r²SCAN gives sodium beryllium selenide (Na2BeSe2) (No. 72) a single-axis rms displacement u_rms (Na, 0 K) of 0.074 Å, a single-axis rms displacement u_rms (Be, 0 K) of 0.072 Å and a single-axis rms displacement u_rms (Se, 0 K) of 0.046 Å.

r²SCAN+rVV10 gives La3Cu3Bi4 (I-43d) a single-axis rms displacement u_rms (La, 0 K) of 0.036 Å, a single-axis rms displacement u_rms (Cu, 0 K) of 0.048 Å and a single-axis rms displacement u_rms (Bi, 0 K) of 0.032 Å.

r²SCAN+rVV10 gives K3AuSe2 (R-3c) a single-axis rms displacement u_rms (K, 0 K) of 0.067 Å, a single-axis rms displacement u_rms (Au, 0 K) of 0.042 Å and a single-axis rms displacement u_rms (Se, 0 K) of 0.051 Å.

r²SCAN+U gives MnSeO4 (Pnma) a single-axis rms displacement u_rms (Mn, 0 K) of 0.049 Å, a single-axis rms displacement u_rms (Se, 0 K) of 0.037 Å and a single-axis rms displacement u_rms (O, 0 K) of 0.063 Å.

r²SCAN+rVV10 predicts that potassium cadmium phosphide (K4CdP2) (No. 166) has a single-axis rms displacement u_rms (K, 0 K) of 0.070 Å, a single-axis rms displacement u_rms (Cd, 0 K) of 0.049 Å and a single-axis rms displacement u_rms (P, 0 K) of 0.063 Å.

r²SCAN+rVV10 predicts that fibrous red phosphorus (P) has a single-axis rms displacement u_rms (P, 0 K) of 0.055 Å.

r²SCAN gives HNdO (No. 129) a single-axis rms displacement u_rms (Nd, 0 K) of 0.032 Å, a single-axis rms displacement u_rms (O, 0 K) of 0.056 Å and a single-axis rms displacement u_rms (H, 0 K) of 0.138 Å.

r²SCAN predicts that CrLa3O6S3W (No. 176) has a single-axis rms displacement u_rms (La, 0 K) of 0.034 Å, a single-axis rms displacement u_rms (Cr, 0 K) of 0.040 Å, a single-axis rms displacement u_rms (W, 0 K) of 0.027 Å, a single-axis rms displacement u_rms (O, 0 K) of 0.056 Å and a single-axis rms displacement u_rms (S, 0 K) of 0.049 Å.

r²SCAN predicts that SrMgIn3 (I-4m2) has a single-axis rms displacement u_rms (Sr, 0 K) of 0.050 Å, a single-axis rms displacement u_rms (Mg, 0 K) of 0.065 Å and a single-axis rms displacement u_rms (In, 0 K) of 0.044 Å.

r²SCAN predicts that RbHSO4 (P21/c) has a single-axis rms displacement u_rms (Rb, 0 K) of 0.055 Å, a single-axis rms displacement u_rms (H, 0 K) of 0.128 Å, a single-axis rms displacement u_rms (S, 0 K) of 0.052 Å and a single-axis rms displacement u_rms (O, 0 K) of 0.077 Å.

r²SCAN+U predicts that CrNb3O24P6 (No. 146) has a single-axis rms displacement u_rms (Cr, 0 K) of 0.038 Å, a single-axis rms displacement u_rms (Nb, 0 K) of 0.032 Å, a single-axis rms displacement u_rms (P, 0 K) of 0.039 Å and a single-axis rms displacement u_rms (O, 0 K) of 0.062 Å.

r²SCAN+U gives calcium nickel manganese oxide (Ca2NiMnO6) (No. 149) a single-axis rms displacement u_rms (Ca, 0 K) of 0.047 Å, a single-axis rms displacement u_rms (Ni, 0 K) of 0.035 Å, a single-axis rms displacement u_rms (Mn, 0 K) of 0.036 Å and a single-axis rms displacement u_rms (O, 0 K) of 0.055 Å.

r²SCAN predicts that barium aluminum oxide (BaAl4O7) (No. 31) has a single-axis rms displacement u_rms (Ba, 0 K) of 0.044 Å, a single-axis rms displacement u_rms (Al, 0 K) of 0.045 Å and a single-axis rms displacement u_rms (O, 0 K) of 0.059 Å.

r²SCAN predicts that BaO8P2Zn2 (No. 14) has a single-axis rms displacement u_rms (Ba, 0 K) of 0.040 Å, a single-axis rms displacement u_rms (Zn, 0 K) of 0.045 Å, a single-axis rms displacement u_rms (P, 0 K) of 0.043 Å and a single-axis rms displacement u_rms (O, 0 K) of 0.063 Å.

r²SCAN+rVV10 gives cesium lanthanum copper selenide (CsLa2CuSe4) (No. 63) a single-axis rms displacement u_rms (Cs, 0 K) of 0.045 Å, a single-axis rms displacement u_rms (La, 0 K) of 0.037 Å, a single-axis rms displacement u_rms (Cu, 0 K) of 0.054 Å and a single-axis rms displacement u_rms (Se, 0 K) of 0.045 Å.

r²SCAN predicts that PbHoCuSe3 (Pnma) has a single-axis rms displacement u_rms (Pb, 0 K) of 0.047 Å, a single-axis rms displacement u_rms (Ho, 0 K) of 0.036 Å, a single-axis rms displacement u_rms (Cu, 0 K) of 0.054 Å and a single-axis rms displacement u_rms (Se, 0 K) of 0.043 Å.

r²SCAN+U gives bismuth iron oxide (Bi12FeO20) (No. 23) a single-axis rms displacement u_rms (Bi, 0 K) of 0.034 Å, a single-axis rms displacement u_rms (Fe, 0 K) of 0.042 Å and a single-axis rms displacement u_rms (O, 0 K) of 0.064 Å.

r²SCAN+U gives B2FeO6Sn (No. 2) a single-axis rms displacement u_rms (Fe, 0 K) of 0.041 Å, a single-axis rms displacement u_rms (Sn, 0 K) of 0.030 Å, a single-axis rms displacement u_rms (B, 0 K) of 0.051 Å and a single-axis rms displacement u_rms (O, 0 K) of 0.053 Å.

r²SCAN predicts that N2S3Y4 (No. 12) has a single-axis rms displacement u_rms (Y, 0 K) of 0.037 Å, a single-axis rms displacement u_rms (N, 0 K) of 0.055 Å and a single-axis rms displacement u_rms (S, 0 K) of 0.051 Å.

r²SCAN gives CrB-type NbB (Cmcm) a single-axis rms displacement u_rms (Nb, 0 K) of 0.029 Å and a single-axis rms displacement u_rms (B, 0 K) of 0.054 Å.

r²SCAN predicts that AsRhS (No. 29) has a single-axis rms displacement u_rms (Rh, 0 K) of 0.030 Å, a single-axis rms displacement u_rms (As, 0 K) of 0.034 Å and a single-axis rms displacement u_rms (S, 0 K) of 0.042 Å.

r²SCAN predicts that HfTaO3N (P21) has a single-axis rms displacement u_rms (Hf, 0 K) of 0.026 Å, a single-axis rms displacement u_rms (Ta, 0 K) of 0.025 Å, a single-axis rms displacement u_rms (O, 0 K) of 0.052 Å and a single-axis rms displacement u_rms (N, 0 K) of 0.049 Å.

r²SCAN+rVV10 gives P2S8Sr3 (No. 167) a single-axis rms displacement u_rms (Sr, 0 K) of 0.048 Å, a single-axis rms displacement u_rms (P, 0 K) of 0.050 Å and a single-axis rms displacement u_rms (S, 0 K) of 0.058 Å.

r²SCAN+rVV10 predicts that orthorhombic Bi2Se3 has a single-axis rms displacement u_rms (Bi, 0 K) of 0.039 Å and a single-axis rms displacement u_rms (Se, 0 K) of 0.045 Å.

r²SCAN gives intermetallic YbCuAl2 (No. 166) a single-axis rms displacement u_rms (Yb, 0 K) of 0.035 Å, a single-axis rms displacement u_rms (Cu, 0 K) of 0.049 Å and a single-axis rms displacement u_rms (Al, 0 K) of 0.052 Å.

r²SCAN gives sodium yttrium ruthenium hydride (NaYRuH6) (No. 216) a single-axis rms displacement u_rms (Na, 0 K) of 0.063 Å, a single-axis rms displacement u_rms (Y, 0 K) of 0.038 Å, a single-axis rms displacement u_rms (Ru, 0 K) of 0.034 Å and a single-axis rms displacement u_rms (H, 0 K) of 0.138 Å.

r²SCAN+rVV10 gives CH5ClNO3PZn (No. 14) a single-axis rms displacement u_rms (Cl, 0 K) of 0.066 Å.

r²SCAN predicts that phase II CsNO3 has a single-axis rms displacement u_rms (Cs, 0 K) of 0.050 Å, a single-axis rms displacement u_rms (N, 0 K) of 0.063 Å and a single-axis rms displacement u_rms (O, 0 K) of 0.085 Å.

r²SCAN+rVV10 predicts that As3Ba6O (No. 36) has a single-axis rms displacement u_rms (Ba, 0 K) of 0.044 Å, a single-axis rms displacement u_rms (As, 0 K) of 0.051 Å and a single-axis rms displacement u_rms (O, 0 K) of 0.069 Å.

r²SCAN predicts that AsHoS (No. 62) has a single-axis rms displacement u_rms (Ho, 0 K) of 0.032 Å, a single-axis rms displacement u_rms (As, 0 K) of 0.040 Å and a single-axis rms displacement u_rms (S, 0 K) of 0.047 Å.

r²SCAN gives manganese hafnium sulfide (Mn2Hf3S8) (No. 12) a single-axis rms displacement u_rms (Mn, 0 K) of 0.050 Å, a single-axis rms displacement u_rms (Hf, 0 K) of 0.034 Å and a single-axis rms displacement u_rms (S, 0 K) of 0.051 Å.

r²SCAN+U gives NiPt2O6 (P-31m) a single-axis rms displacement u_rms (Ni, 0 K) of 0.040 Å, a single-axis rms displacement u_rms (Pt, 0 K) of 0.025 Å and a single-axis rms displacement u_rms (O, 0 K) of 0.052 Å.